crystal; symmetry; functional; theoretical band gap [eV]
Zn(OH)2·H2O; P31c; DFT (r2SCAN); 4.01